DFT results

crystal & system & functional & remark & result \\
\hline
cadmium(0001)/cobalt disilicide (111) (fluorite type) stack & - & r²SCAN+rVV10 & - & work of separation 1.80 J/m2; work of adhesion W_ad (at most 2γ_metal) 0.92 J/m2; contact angle 0 °; separation between the metal and substrate slabs 2.82 Å \\
R-3c Cr2O3(0001) on P63/mmc MnTe(0001) & - & r²SCAN+rVV10 with HSE06 band edges & - & VBO (Cr2O3 − MnTe) -1.01 eV; CBO (Cr2O3 − MnTe) 2.47 eV \\
Ta3B4 deposited on germanium(001) & - & r²SCAN with HSE06 band edges & this method failed its lab check & Schottky barrier height for electrons 0.62 eV; Schottky barrier height for holes 0.03 eV \\
AlRe on amorphous Al2O3 & - & r²SCAN with HSE06 band edges & a learned potential made the glass; doubtful & Schottky barrier height for holes 4.407 eV \\
zinc-blende aluminum antimonide (110) on a tetragonal CdZnTe2(100) [zincblende (110)] substrate, coincidence cell 2 & - & r²SCAN+rVV10 with dielectric-dependent hybrid r²SCAN band edges & not checked against measurements & VBO (AlSb − CdZnTe2) 0.40 eV; CBO (AlSb − CdZnTe2) 0.27 eV \\
Pnnm RuP2(101) on Fd-3m CoAl2O4(100) & - & r²SCAN+rVV10 & - & work of separation 2.20 J/m2; minimum interfacial distance 1.64 Å; interfacial dipole shift -1.11 eV \\
aluminum(001)/barium fluoride (111) (fluorite type) stack & - & r²SCAN+rVV10 & - & separation between the metal and substrate slabs 1.78 Å \\
Ge/Si0.25Ge0.75(001) heterojunction with an interfacial Ge or Si atom replaced by Tl & 2D concentration of 1.59×10¹⁴ atoms per cm² & HSE & the alloy is an ordered stand-in & interface segregation energy with respect to a bulk-like site in Si0.25Ge0.75 -0.09 eV; solute segregation energy ΔE_seg referenced to a bulk-like site in Ge 0.01 eV; partitioning energy (bulk Ge minus bulk Si0.25Ge0.75) -0.11 eV \\
Im-3m Cr(110) on Pm-3m LaAlO3(110) & - & r²SCAN+rVV10 & - & minimum interfacial distance 2.03 Å; interfacial dipole shift 0.99 eV \\
chalcopyrite zinc tin antimonide (110) on a chalcopyrite silver aluminum telluride (110) substrate & - & r²SCAN+rVV10 & not checked against measurements & VBO (ZnSnSb2 − AgAlTe2) 0.78 eV; CBO (ZnSnSb2 − AgAlTe2) -0.74 eV \\
Si0.3125Ge0.59375Sn0.09375/germanium grown on Si0.5Ge0.5(001) & - & HSE06+SOC & - & CBO (Ge − Si0.3125Ge0.59375Sn0.09375) 0.167 eV; VBO (Si0.3125Ge0.59375Sn0.09375 − Ge) -0.104 eV; calculated energy gap of Si0.3125Ge0.59375Sn0.09375 0.618 eV; calculated energy gap of Ge 0.681 eV \\
a-HfSiO4 covered by largely disordered Hf3Ir, with 7 O/nm² at the interface & - & r²SCAN & a learned potential made the glass & metal work function after separation from the dielectric 3.869 eV \\
YC2 on GaN(10-10) & - & r²SCAN with HSE06 band edges & this method failed its lab check & Schottky barrier height for electrons 2.04 eV; Schottky barrier height for holes 1.11 eV \\
β-Ga2O3/β-In0.25Ga1.75O3 grown on β-Al0.25Ga1.75O3(−201) & - & a dielectric-dependent hybrid+SOC & this method failed a lab check: barrier for holes & VBO (β-Ga2O3 − β-In0.25Ga1.75O3) -0.168 eV \\
cobalt(0001)/single-layer molybdenum diselenide & - & r²SCAN+rVV10 & - & unrelaxed W_sep 1.182 J/m2; sheet-to-surface distance 2.375 Å; WF of the contact 5.002 eV; vacuum level with the sheet relative to that without it -0.545 eV \\
rhombohedral Te4O9(0001) on a hexagonal boron nitride (0001) substrate & - & r²SCAN+rVV10 with HSE06 band edges & - & VBO (Te4O9 − BN) -0.58 eV; CBO (Te4O9 − BN) -2.48 eV \\
monoclinic vanadium pentoxide (001) on a cubic xenon(100) substrate & - & r²SCAN+rVV10 with HSE06 band edges & - & VBO (V2O5 − Xe) -1.75 eV; CBO (V2O5 − Xe) -5.88 eV \\
R-3m CuAlO2(11-20) on P41212 SiO2(101) & - & r²SCAN+rVV10 with HSE06 band edges & - & VBO (CuAlO2 − SiO2) 2.61 eV; CBO (CuAlO2 − SiO2) -1.45 eV \\
Pnma YF3(101) on P21/c La2SiO5(100) & - & r²SCAN+rVV10 & - & work of separation 1.14 J/m2; minimum interfacial distance 2.23 Å; interfacial dipole shift 1.65 eV \\
silver(111)/potassium bromide (001) (rock salt type) stack & - & r²SCAN+rVV10 & this method failed a lab check: a work of adhesion's change between two substrates & work of separation 0.38 J/m2; work of adhesion W_ad (at most 2γ_metal) 0.38 J/m2; contact angle 134 ° \\
nickel(111)/single-layer WSSe (Se side down) & - & r²SCAN+rVV10 with HSE06 band edges & this method failed a lab check: a barrier's change between two contacts, against spectra & Schottky barrier height for electrons 0.905 eV; Schottky barrier height for holes 1.025 eV \\
orthorhombic Rb2Se3(010) covered by tetragonal barium tungstate (001) & - & r²SCAN+rVV10 & - & work of separation 0.35 J/m2; minimum interfacial distance 2.88 Å; interfacial dipole shift 0.50 eV \\
cubic ScAuSn(110) covered by fcc palladium(110) & - & r²SCAN+rVV10 & - & minimum interfacial distance 2.50 Å; interfacial dipole shift 0.66 eV \\
Ni in place of Ti at the interface of C54-TiSi2(010) on Si(001) & 1.35×10¹⁴ per cm² & r²SCAN & another sort of site lies lower; the contact is strongly strained; an idealized interface; this method failed its lab check & interstitial site energy in the bulk-like region of Si, referenced to the main interfacial site 1.38 eV; total-energy difference for the dopant on an Ti site in the first atomic plane of C54-phase TiSi2, referenced to the main interface site 0.00 eV; relative energy when substituting for Si in the first Si atomic layer (main interface site = 0) -1.27 eV; ΔE(X_Ti, layer 2 of C54-TiSi2), referenced to the main interface site 0.15 eV; E_rel (X_Ti, layer 3 of C54 TiSi2) vs. main interface site 0.78 eV; E_bulk − E_interface for a substitutional dopant on the Ti site of C54-TiSi2, with E_interface taken at the main interface site 1.31 eV \\